α-Ca2SiO4 (P-3m1): theory against experiment

### Lattice constant a
| source | value | notes |
|---|---|---|
| measured | 5.526 Å | α, 1773 K, X-ray powder diffraction |
| DFT-r2SCAN | 5.571 Å | calculated |
| DFT-PBEsol | 5.557 Å | calculated |

### Lattice constant c
| source | value | notes |
|---|---|---|
| measured | 7.311 Å | α, 1773 K, X-ray powder diffraction |
| measured | 7.307 Å | α, 1773 K, X-ray powder diffraction |
| DFT-r2SCAN | 6.773 Å | calculated |
| DFT-PBEsol | 6.749 Å | calculated |

### Density
| source | value | notes |
|---|---|---|
| measured | 2.96 g/cm³ | α, 1773 K, X-ray powder diffraction |
| measured | 2.957 g/cm³ | α, 1773 K, X-ray powder diffraction |
| DFT-r2SCAN | 2.93 g/cm³ | calculated |
| DFT-PBEsol | 3.169 g/cm³ | calculated |